Calculated properties

Task: estimate the r²SCAN+rVV10 result for Cd2Sb2O4IBr (Pm, monoclinic).
Answer: formation energy from the elements -1.27 eV per atom

Q: What does r²SCAN+U give for CuCsO (I41/acd, tetragonal)?
A: The formation energy from the elements is -1.09 eV per atom.

Q: What does DFT (r2SCAN) give for Zn2Rh3Mg (P-3m1, trigonal)?
A: The formation energy from the elements is -0.45 eV per atom.

Task: estimate the r²SCAN+rVV10 result for Bi3SnLi (P21/m, monoclinic).
Answer: formation energy from the elements -0.11 eV per atom

Task: estimate the DFT (r2SCAN) result for ReMo4N3 (P3m1, trigonal).
Answer: formation energy from the elements -0.38 eV per atom

Q: What does DFT (r2SCAN) give for Li5SbO5 (C2/m, monoclinic)?
A: The formation energy from the elements is -2.01 eV per atom.

Q: What does DFT (r2SCAN) give for ZnAg2SiO4 (P21, monoclinic)?
A: The formation energy from the elements is -1.59 eV per atom.

Task: estimate the r²SCAN+U result for UNiBa2O6 (Fm-3m, cubic).
Answer: formation energy from the elements -3.03 eV per atom

Task: estimate the DFT (r2SCAN) result for MgZr3P4 (Pm-3m).
Answer: formation energy from the elements -1.31 eV per atom

Task: estimate the DFT (r2SCAN) result for CuAl5S8 (F-43m).
Answer: formation energy from the elements -1.18 eV per atom

Experimentally, HgS (P3121) has a formation enthalpy of -58.2 kJ/mol, or -0.302 eV/atom (298 K, red form).
Q: What does r²SCAN+rVV10 give for mercury(II) sulfide (Pnma, orthorhombic)?
A: The formation energy from the elements is -0.22 eV per atom.

Q: What does r²SCANh give for Ta4BiKO4F16 (Pnn2, orthorhombic)?
A: The formation energy from the elements is -3.28 eV per atom.

Q: What does DFT (r2SCAN) give for MnTlCs6O6 (P21/m, monoclinic)?
A: The formation energy from the elements is -1.54 eV per atom.

Task: estimate the DFT (r2SCAN) result for HgPd3Au4Po4Te6 (C2/m).
Answer: formation energy from the elements -0.10 eV per atom

Q: What does DFT (r2SCAN) give for Ti3Se4 (P63/m, hexagonal)?
A: The formation energy from the elements is -1.37 eV per atom.

Q: What does r²SCAN+rVV10 give for TiScH4 (P4/mmm, tetragonal)?
A: The formation energy from the elements is -0.68 eV per atom.